Calculated properties

## monoclinic Be2TeSe in No. 8
PBEsol results
remark: doubtful: it includes the strain energy of another functional's geometry
energy of mixing from BeSe and BeTe in the F-43m structure: 23.30 meV/atom